Computed values

NbVAu (Cmmm) by PBEsol => bulk modulus 197 GPa
(100)-oriented Pd8AgZn2 surface (C2/m), 6.5 Å film by LDA => calculated bandgap 0.00 eV
Ta3Mn3Co3Al2Ga (Imm2) by r2SCAN => aggregate shear-wave velocity V_S 3.604 km/s, Θ_D (elastic) 508.8 K
Zn7S4Se3 (R3), neutral Se-on-S antisite (site 1 of 2), 28-atom cell by DD-RSH-CAM => calculated widest band gap in the vicinity of the Fermi level 3.370 eV, calculated highest occupied to lowest unoccupied eigenvalue gap 3.370 eV
Co6Cu (C2/m), (001) surface, 22.0 Å film by r2SCAN => specific surface energy 2.71 J m-2
Cs2MoOBr5 (I4mm) by r2SCAN => maximum local spin moment 0.475 Bohr magnetons
In6Te2Se3S (P3m1), Pb_In center (site 6 of 6), 1 in 18 by HSE06+D3(BJ) (remark: doubtful: the k-mesh, or the interpolation on it, may be too coarse) => calculated widest band gap in the vicinity of the Fermi level 0.591 eV, total spin magnetic moment of the cell 1 Bohr magnetons, maximum local spin moment 0.180 Bohr magnetons
RuCo2Ni3Al6 (P2/m), (100) surface, 12.1 Å film by HSE06 => calculated bandgap 0.00 eV
(101)-oriented CaLaCo4Ge4 surface (P4/mmm), 7.4 Å film by r2SCAN+rVV10 (remark: doubtful: it includes the strain energy of another functional's geometry) => specific surface energy 1.72 J m-2
SrPdRhGe2 (P4/nmm), N_i^× center, 30-atom cell, from the pure elements by PBEsol (remark: doubtful) => E_f 0.82 eV
Mg3La3PdAu2 (P31m) by r2SCAN => D(E) averaged from about 0.4 eV below to about 0.4 eV above E_F 0.815 states/eV per atom
(11-20)-oriented Au5In2Sb2 surface (P-3m1), 4.1 Å film by HISS => calculated bandgap 0.00 eV
Mg2Zn4Se3Te3 (Cm), Te_Se^× center (site 3 of 3), 36-atom cell, from the pure elements by PBEsol => E_f 0.59 eV
(11-20)-oriented Cr4InAlC2 surface (P-6m2), 5.7 Å film by PBEsol => specific surface energy 2.51 J m-2
LiBa2AgP2 (P-6m2), Cd substituting for Li, 1 in 4 by MACE-MPA-0 (machine-learned potential) => ΔE_sub 0.71 eV
TaNb2Si6 (C222) by PET-OMat-S (machine-learned potential) (remark: without LO-TO splitting) => highest-frequency Γ mode without LO–TO splitting 391 1/cm
VW2TaS8 (P3m1), neutral W vacancy (site 1 of 2), 36-atom cell, from the pure elements by PBEsol (remark: doubtful: it includes the strain energy of another functional's geometry) => E_f 5.86 eV
Zr2InGa (P4/mmm) by r2SCAN-L => D(E) averaged from about 0.4 eV below to about 0.4 eV above E_F 0.590 states/eV per atom
In2Ga2P3As (P1) by HSE06 => calculated widest band gap in the vicinity of the Fermi level 1.241 eV, calculated highest occupied to lowest unoccupied eigenvalue gap 1.241 eV
(11-20)-oriented Y2BiTe surface (R-3m), 8.7 Å film by r2SCAN => work function Φ 3.37 eV
Sb4SSe3Te2 (Cm), neutral Se vacancy (site 3 of 3), 30-atom cell by r2SCANh (remark: doubtful: the cells may differ in a second way, such as a distortion that only some of them made, so their differences needn't come from the stated change) => calculated widest band gap in the vicinity of the Fermi level 0.772 eV, calculated highest occupied to lowest unoccupied eigenvalue gap 0.772 eV
(001)-oriented SrIrIn2Ga2 surface (Pmma), 21.8 Å film by PBEsol => specific surface energy 0.88 J m-2
HfPt2S3Se3 (Cm) by HSE06+D3 => volume per atom 21.6 Å³/atom
LaRhAgGa2 (P4/nmm) by PBEsol (remark: without LO-TO splitting) => highest-frequency Γ mode without LO–TO splitting 253 1/cm